Simulation summary

With GGA-PBEsol, we obtain for the (010) monoclinic Pd<sub>5</sub>Zn<sub>6</sub> surface (No. 12) (film thickness 12.8 Å) a work function of 4.62 eV.